DFT results

tetragonal ordered MgInBr0.5Cl2.5 (#139); GAM (remark: doubtful: the cell and its end members may not have kept one structure); energy of mixing from MgInCl3 and MgInBr3 in the Pm-3m structure 1.640 meV/atom